{"compound": "Si–H bond-breaking reaction of the model silicon cluster SiH(SiH₃)(OH)-H with OH⁻ in water", "system": "3 further explicit waters, etchant at 1 mol/L, associative path", "method": "ωB97M-V/SMD//B3LYP-D4", "remark": "this method missed its lab check", "electronic energy of the entrance-channel complex relative to the separated-reactant asymptote [kJ/mol]": -76.3, "electronic energy of the first transition state (Si-O bond formation) relative to the separated reactants [kJ/mol]": -33.2, "ΔE_elec of the first intermediate (adduct) vs. separated reactants [kJ/mol]": -62.2, "relative electronic energy of TS2 (Si-H scission, separated reactants as zero) [kJ/mol]": -28.8, "electronic energy of the second intermediate (bond cleaved, new group on the central atom) relative to the separated reactants [kJ/mol]": -40.7, "third-step (H transfer) transition-state electronic energy relative to the reactants at infinite separation [kJ/mol]": -33.4}
{"compound": "clean c-TaN(100) with a distorted structure", "system": "C atom (bonded to H and 3 F) of intact adsorbed CHF3, coverage 0.65 per nm²", "method": "RPBE ΔSCF on r2SCAN+rVV10 geometries", "remark": "its lab check passed, but had no case like this; the thin slab distorts; the surface is metastable, as it has a lower form; the slab is probably too thin, so it may be 0.4 eV off", "E_B(C 1s) (E_F = 0, calibrated to one experimental line) [eV]": 292.64}
{"compound": "NiSi2", "space_group": "Fm-3m", "system": "interstitial Li", "method": "RPBE on r2SCAN geometries", "remark": "not checked against measurements", "heat of solution of Li from bulk lithium [eV]": 0.47}
{"compound": "niobium disilicide", "space_group": "P6₂22", "system": "Ag dissolved, rich limits set by the pure elements or spontaneous vacancies, ignoring other compounds", "method": "RPBE on r2SCAN geometries", "remark": "not checked against measurements", "equilibrium activation energy for diffusion by the interstitial mechanism, relative to its most stable site (Nb-rich limit) [eV]": 4.15, "equilibrium activation energy for diffusion by the interstitial mechanism, relative to its most stable site (Si-rich limit) [eV]": 3.38}
{"compound": "oxygen vacancy in amorphous In–Ga–Zn–O (In:Ga:Zn = 4:1:1)", "system": "174-atom sample no. 5", "method": "r2SCAN + transition-state theory", "remark": "a learned potential made the glass; not checked against measurements; a lower path may be missing", "log D_0 (base 10, D_0 in cm²/s) from the Arrhenius relation D = D_0 exp(-E_a/kT), q = +2, 100 to 400 °C": 0.2}
{"compound": "alpha-alumina", "space_group": "R-3c", "system": "complex of Ca at the Al position and Si at the Al position, charge +1, spin 1/2, about C1 symmetry, nucleus: O with 3 Al at 1.86 to 1.94 Å, 1 O at 2.12 Å and 1 Ca at 2.13 Å, 2.12 Å from the atom with the most spin", "method": "r2SCAN on HSE06 geometries", "remark": "in a test radical the isotropic part was over 25% off the all-electron value", "¹⁷O hyperfine coupling (A_xx + A_yy + A_zz)/3 [MHz]": -84.6, "anisotropic ¹⁷O hyperfine coupling constant b (A∥ = a + 2b) [MHz]": -67.3}
{"compound": "Co at the Σ3(112)[1-10] symmetric tilt GB in fcc Rh", "system": "substituting for Rh, 5.65 solute atoms per nm²", "method": "PBEsol + Landauer transport", "remark": "the same calculation in r2SCAN missed its lab check on pure metals' clean boundaries; the functionals differ widely on the added resistance; what a magnetic solute adds depends strongly on the functional; may not be converged", "specific resistance, ↑ spin channel only [fΩ m²]": 0.793, "spin-down channel area-specific resistance [fΩ m²]": 0.867}
{"compound": "amorphous In-Zn oxide (In:Zn = 1:5)", "system": "O atom (bonded to 1 In and 3 Zn; 2.87 Å from the defect) at an O vacancy with one H 2.6 Å away (charge +1; as H on metal; the missing O was bonded to 1 In and 3 Zn; the metals nearest to the vacant site are Zn at 2.4 Å, Zn at 2.6 Å, Zn at 2.7 Å, In at 2.9 Å and Zn at 3.1 Å)", "method": "LAK on r2SCAN geometries", "remark": "such values missed their lab check; a learned potential made the glass; includes a lasting rearrangement of the glass; the sign means little, as η is near 1", "C_Q(¹⁷O) [MHz]": -1.88}
{"compound": "cuprous oxide", "space_group": "Pn-3m", "system": "complex of Cl at the O position and a H interstitial defect, charge -2", "method": "r2SCAN", "remark": "such values missed their lab check", "initial-state chemical shift of the oxygen 1s binding energy for one atom 2.2 Å from the centre of the defect, referenced to the perfect lattice [eV]": -2.33, "initial-state chemical shift of the oxygen 1s binding energy for one atom 3.2 Å from the centre of the defect, referenced to the perfect lattice [eV]": -1.39, "initial-state chemical shift of the oxygen 1s binding energy for one atom 4.9 Å from the centre of the defect, referenced to the perfect lattice [eV]": -1.24}
{"compound": "atomic H adsorbed on Si-terminated CoSi2(111) precovered with 1.3 iPr-amd per nm²", "system": "1.49 nm² cell, iPr-amd: N,N'-diisopropylacetamidinate", "method": "optB88-vdW//rev-vdW-DF2", "remark": "the same calculation in rev-vdW-DF2 missed its lab check on clean surfaces", "reaction energy of formation from gaseous H₂ [eV]": -0.31}
{"compound": "(101)-oriented alpha-cristobalite SiO₂ with 4.9 Q3 Si-OH surface sites per nm²", "system": "band of the O-H stretch of weakly hydrogen-bonded OH bonded to Si (the lower in wavenumber of 2 such; one mode per cell) at the reacting site before the step O-H* + SiH2I2 → O-SiH2I* + HI, 1.6 nm² cell", "method": "PBEsol", "remark": "not checked against measurements", "infrared intensity per cell for polarization perpendicular to the surface [km/mol]": 15}
{"compound": "aqueous conversion of [Sn(C2H7O7P2)(H2O)4]⁺ (roughly square pyramidal, singlet, ligand bound by 1 phosphoryl O, protonated at alcohol O and phosphoryl O ×3) to [Sn(C2H7O7P2)(H2O)3]⁺ (seesaw, singlet, ligand bound by 1 phosphoryl O, protonated at alcohol O and phosphoryl O ×3)", "system": "balanced by liquid water; ligand, in any protonation state: 1-hydroxyethane-1,1-diphosphonate", "method": "LC-ωPBE-D3(BJ)/SMD//B3LYP-D4 with no outer waters", "remark": "not checked against measurements", "ΔG° at 25 °C [kJ/mol]": -6.5}
{"compound": "beta-Ga2O3", "space_group": "C2/m", "system": "Mn on Ga's site, octahedral Ga site, neutral, 4 unpaired electrons, 1e20 defects/cm³, averaged over directions", "method": "r2SCAN + T-matrix and Boltzmann transport", "remark": "this method missed its lab check; leaves out scattering by the defect's spin or reorientation", "κ_lat(200 K) [W/(m K)]": 27.8, "κ_lat(400 K) [W/(m K)]": 12.6, "κ_lat(600 K) [W/(m K)]": 8.28}
{"compound": "zirconium nitride", "space_group": "Fm-3m", "system": "Fe interstitial defect", "method": "r2SCAN", "remark": "not checked against measurements", "heat of solution of Fe from bulk iron [eV]": 6.92}
{"compound": "the aqueous reaction H2O + Ti(OH)3(OSiF3) → SiF3(OH) + Ti(OH)4", "system": "undissociated molecules at 1 mol/L in pure water, no explicit solvent", "method": "LC-ωPBE-D3(BJ)/SMD//B3LYP-D4", "remark": "checked against only a few measurements", "reaction free energy at 25 °C [kJ/mol]": 19.3}
{"compound": "amorphous In-Zn oxide (In:Zn = 1:2)", "system": "O atom (of a hydroxyl; neighbours Zn at 2.00 Å (which has 4 O), In at 2.17 Å (6 O), In at 2.24 Å (6 O); H at 1.020 Å; 1.02 Å from the defect) at interstitial H (charge +1; as a hydroxyl; nearest metals Zn at 2.3 Å, Zn at 2.4 Å, In at 2.4 Å, Zn at 2.4 Å and In at 2.8 Å)", "method": "r2SCAN with a full core hole", "remark": "such values missed their lab check; a learned potential made the glass", "oxygen K-edge absorption threshold shift ΔE relative to the same atom in the absence of the defect [eV]": 1.77, "O K-edge absorption centroid shift relative to the same atom without the defect [eV]": 1.31}
{"compound": "HfZrO4", "space_group": "Pc", "system": "Sr on Hf's site next to W on Hf's site, polar orthorhombic phase, Hf and Zr in alternate (001) planes, charge 0, atom: Sr with 8 O at 2.26 to 3.07 Å, part of the defect", "method": "r2SCAN ΔSCF", "remark": "such values missed their lab check, which had only other elements", "Sr 3d core-level shift with respect to Sr_Hf in the -2 charge state [eV]": 0.41, "Sr 3d BE shift due to initial-state effects, relative to the Sr-on-Hf defect at q = -2 [eV]": 0.40, "final-state relaxation contribution to the Sr 3d BE shift (reference: Sr on the Hf sublattice at charge -2) [eV]": 0.01}
{"compound": "hydroxyl-covered monoclinic HfO₂(-111) with OH densities of 2.3 nm⁻² (terminal) and 2.3 nm⁻² (bridging)", "system": "C atom (bonded to 2 H and 2 F) of intact adsorbed CH2F2, coverage 0.76 per nm²", "method": "HSE06 ΔSCF on r2SCAN+rVV10 geometries", "remark": "its lab check passed, but had no case like this; less sure, as electrons probably drifted into a level that the hole pulls down", "C 1s core ionization energy (relative to the vacuum level of the surface with no adsorbate, calibrated using one experimental peak) [eV]": 295.35}
{"compound": "Cu adatom on Mo(211)", "method": "PBEsol", "remark": "the same calculation in r2SCAN+rVV10 missed its lab check on metal adatoms", "adsorption energy relative to the free atom (negative = bound) [eV]": -4.171}
{"compound": "reaction H2* → 2 H* on Ru(10-15) precovered with 3.0 tmm per nm²", "system": "1.35 nm² cell, tmm: trimethylenemethane", "method": "harmonic transition-state theory on optB88-vdW//rev-vdW-DF2", "remark": "the same calculation in rev-vdW-DF2 missed its lab check on clean surfaces' barriers; the search may have missed a lower arrangement of the layer; no saddle was found on the path", "log10 of the rate constant of the forward reaction in s⁻¹ at 200 °C": 12.4, "log10 of the rate constant of the forward reaction in s⁻¹ at 300 °C": 12.6, "log10 of the rate constant of the forward reaction in s⁻¹ at 400 °C": 12.8, "base-10 logarithm of the per-site reverse rate constant in s⁻¹ at 300 °C and unit coverages": 7.4, "log10 of the probability of reaction per impinging gas molecule at 300 °C, provided the layer does not block it": -0.2}
{"compound": "rocksalt magnesium oxide", "system": "complex of Na at the Mg position and a H interstitial defect, charge -1, spin 1/2, about C3v symmetry, nucleus: Mg with 6 O at 2.05 to 2.11 Å, 3.55 Å from the atom with the most spin, mean of 3 alike", "method": "PBEsol on HSE06 geometries", "remark": "this charge is never the stable one; the isotropic part lacks core polarization", "²⁵Mg isotropic hyperfine coupling constant [MHz]": -1.08, "²⁵Mg axial hyperfine parameter b (A∥ = a + 2b) [MHz]": -0.14}
{"compound": "cubic SrTiO₃ (Pm-3m) doped with Nb on 12.5% of the Ti sites (2.1×10²¹ cm⁻³)", "system": "periodic array of neutral dopants, at the undoped r2SCAN lattice, no spin-orbit coupling", "method": "LAK on r2SCAN geometries", "remark": "not checked against measurements; forms that distort the whole host were lower", "E_F − E_C [eV]": 0.259}
{"compound": "tungsten deposition via WCl₆(g) + 3 H₂(g) → W(s) + 6 HCl(g)", "method": "ωB97M-V with measured sublimation enthalpies", "remark": "this method missed its lab check", "reaction enthalpy ΔH at T = 298 K [eV]": -0.52}
{"compound": "(01-12) CrF₃ at the fivefold site", "system": "reaction Cr* + F* + Hhfac(g) → Cr(hfac)* + HF(g) at a top Cr atom (originally bonded to 5 F), 1.27 nm² cell", "method": "RPBE//r2SCAN+rVV10", "remark": "not checked against measurements", "ΔE_rxn for the ligand-uptake step [eV]": 0.04}